First-principles data

* orthorhombic Ba$_{2}$ZnAs$_{2}$(010) covered by hexagonal Pd$_{2}$Si(10$\bar{1}$0): r2SCAN+rVV10 shortest interfacial contact distance 2.60 Å, interface dipole Δ 2.30 eV
* P21/m TaSe3(001) on I-42d SiO2(100): r2SCAN+rVV10 shortest interfacial contact distance 3.31 Å, interface dipole Δ 0.10 eV
* F-43m BN(100) on Fm-3m MgSe(100): r2SCAN+rVV10 shortest interfacial contact distance 2.09 Å
* rhombohedral Bi$_{2}$Te$_{3}$(0001) covered by hexagonal CuS(0001): r2SCAN+rVV10 shortest interfacial contact distance 2.80 Å
* CaFe2O4-type SrY$_{2}$O$_{4}$(001) covered by tetragonal NbAs(001): r2SCAN+rVV10 shortest interfacial contact distance 2.28 Å, interface dipole Δ 0.76 eV
* F-43m CdSe(110) on F-43m ZnTe(110): r2SCAN+rVV10 shortest interfacial contact distance 2.45 Å, interface dipole Δ 0.05 eV
* trigonal CaMg$_{2}$Sb$_{2}$(0001) covered by cubic PtAl(111): r2SCAN+rVV10 shortest interfacial contact distance 2.66 Å, interface dipole Δ 1.92 eV
* cubic GaSb(100) covered by orthorhombic OsP$_{2}$(101): r2SCAN+rVV10 shortest interfacial contact distance 2.31 Å
* rhombohedral ZnPtF$_{6}$(01$\bar{1}$2) covered by trigonal SiO$_{2}$(10$\bar{1}$0): r2SCAN+rVV10 shortest interfacial contact distance 1.71 Å, interface dipole Δ 0.89 eV
* 4H SiC(0001)A covered by rock-salt TbTe(100): r2SCAN+rVV10 shortest interfacial contact distance 2.17 Å, interface dipole Δ -2.74 eV
* R3m NiS(11-20) on I-42d MgGeAs2(110): r2SCAN+rVV10 shortest interfacial contact distance 2.34 Å, interface dipole Δ 0.88 eV
* monoclinic ZrSe$_{3}$(001) covered by cubic SiC$_{2}$N$_{4}$(110): r2SCAN+rVV10 shortest interfacial contact distance 3.35 Å
* orthorhombic Y$_{3}$TaO$_{7}$(110) covered by hexagonal CuS(0001): r2SCAN+rVV10 shortest interfacial contact distance 2.01 Å, interface dipole Δ 1.39 eV
* I41md NbP(001) on Cmcm Sr2Ta2O7(010): r2SCAN+rVV10 shortest interfacial contact distance 3.05 Å, interface dipole Δ 0.03 eV
* P63/mmc Zr(0001) on F-43m BP(111)B: r2SCAN+rVV10 shortest interfacial contact distance 2.09 Å, interface dipole Δ 0.08 eV
* monoclinic As$_{2}$Se$_{3}$(010) covered by tetragonal BaTiO$_{3}$(210): r2SCAN+rVV10 shortest interfacial contact distance 1.76 Å